DFT results

LAK on r²SCAN geometries predicts that an In atom (bonded to 6 O; 2.97 Å from the defect) at interstitial H (charge +1; as a hydroxyl; nearest metals Zn at 2.5 Å, In at 2.6 Å, Ga at 3.0 Å, In at 3.0 Å and In at 3.2 Å) in amorphous InGaZnO4 (remark: such values missed their lab check, which had only other elements; a learned potential made the glass; includes a lasting rearrangement of the glass) has a C_Q(¹¹⁵In) of -159 MHz. r²SCAN predicts that an In atom (bonded to 4 O and 1 H; to 5 O without the defect; 1.98 Å from the defect) at an O vacancy holding one H (charge -1; as H on metal; the missing O was bonded to 3 In; nearest metals In at 2.1 Å, In at 2.2 Å, In at 2.3 Å, In at 2.6 Å and In at 3.6 Å) in amorphous In-Ga-Zn-O (In:Ga:Zn = 10:1:1) (remark: such values missed their lab check, which had only other elements; a learned potential made the glass; it may ionize in a larger cell; metals trap two of the electrons, and in HSE06 such forms are almost never as stable as charge +1) has a C_Q(¹¹⁵In) of 241 MHz and a ηQ of 0.73.